DFT results

formula  space group  method  volume [Å³ per atom]
Fe2ZrSi2  I4/mmm, #139  MACE-MPA-0 (machine-learned potential)  14.0